First-principles data

Formula; Space group; System; Functional; Remark; RPBE energy barrier for N2 dissociation from the molecularly adsorbed state [eV]; Dissociative adsorption barrier of gas-phase N2 (RPBE) [eV]; ETS for N2 dissociation in RPBE [eV]
FeCo5Al4; P4/mmm; (110) face; RPBE; on (110), next to Co and Fe; 2.13; 1.62; 1.618